Calculated properties

Formula & Symmetry & Theory & Remark & E_mix (ref. BiSBr and BiSCl, both Pnma) [meV per atom] \\
\hline
Bi2S2BrCl & Pmn21 & DFT-LDA & doubtful: it includes the strain energy of another functional's geometry & 2.269 \\
Bi₄S₄BrCl₃ & Pm & hybrid DFT (HSE06) & doubtful: it includes the strain energy of another functional's geometry & 1.583 \\